First-principles data

Crystal & Space group & Functional & Plasma energy (a) [eV] & Plasma energy (c) [eV] \\
\hline
tetragonal SiTa2 & I4/mcm & r²SCAN & 3.3 & 4.1 \\